Computed values

Formula & Space group & Functional & Result \\
\hline
Ag₂Al₂NiRhTi₂ & P4mm & r2SCAN & volume 15.1 Å³ per atom \\
H₆TiY & Fm-3m & r2SCAN & density of states within about 0.2 eV of the Fermi level 0.614 states/eV per atom; spin polarisation near the Fermi level 98.65 %; largest spin moment on one atom 0.700 μB \\